At the r2SCAN level, CaNi3Zn2 in Cmmm shows a net magnetization of 0.00 μ_B/atom.
At the TDDFT on the F centre (PBE0, in an embedded cluster) level, aluminate sodalite Ca4Al6O12S shows a mean F-center absorption energy (TDDFT) of 2.76 eV, a lowest F-center absorption energy (TDDFT) of 2.761 eV and a F-center band splitting (TDDFT) of 0.00 eV.
According to r2SCAN, Pr2Zn2I in P-6m2 has a volume per atom of 27.8 A^3/atom.
According to r2SCAN, FePd2Pt2 in C2/m has an E_form of -0.17 eV atom⁻¹.
According to r²SCAN+rVV10, the (11-20) face of HgGa4As4S in R3m has a semi-local DFT electron affinity (EA) of 4.53 eV and an ionisation potential from a semi-local functional of 5.26 eV.
At the HSE06 level, Zr26TiO54 in Fm-3m shows a calculated VBM–CBM gap of 3.79 eV.
At the r²SCAN+rVV10 level, La3BiO in Pm-3m shows a volume per atom of 25.7 A^3/atom.
At the r2SCAN level, the (010) face of ZrTi2Te in Cmcm shows an adsorption energy of CO calculated with the r²SCAN functional of -3.679 eV.
At the r2SCAN level, MgAu2 in Cmcm shows a volume per atom of 17.4 A^3/atom.
According to r2SCAN, the (11-21) surface of Zr3Ru3Ge2B in P-62m has a r²SCAN adsorption energy E_ads of molecularly adsorbed H2O of -0.99 eV.
According to r2SCAN, Ba3Ga4O9 in R-3m has a calculated VBM–CBM gap of 2.83 eV.
According to harmonic phonons (r²SCAN+U, with PBEsol+U's Born charges), NiAsO3 in P-31m has a softest zone-centre optic mode frequency (r²SCAN+U, negative when imaginary) of 153 cm^-1, a highest Γ-point phonon frequency without LO-TO splitting (r2SCAN+U) of 824 cm^-1, a r2SCAN+U frequency of the lowest cell-doubling zone-boundary phonon (imaginary modes listed as negative) of 53 cm^-1, a lowest phonon frequency ω_min in r2SCAN+U (negative if imaginary, otherwise set to 0) of 0 cm^-1, a maximum phonon frequency ω_max calculated with r²SCAN+U of 852 cm^-1 and an average phonon frequency (r2SCAN+U) of 383 cm^-1.
At the r2SCAN level, YRe2SiC in Cmcm shows a net magnetization of 0.00 μ_B/atom.
According to r2SCAN, Ra3LaMn2O8 in Amm2 has a bulk elastic modulus of 92 GPa.
According to the study of doping limits (r²SCAN, against HSE06's band edges), In2Ga3P3Te3 in Cm has a p-type doping limit above the VBM of 0.69 eV.
According to r2SCAN, niccolite (NiAs) has a net magnetization of 0.00 μ_B/atom.